Calculated properties

Ti3AlC2 (P63/mmc), -2% biaxial strain in the (0001) plane / r2SCAN / atomic volume: 12.3 Å3/atom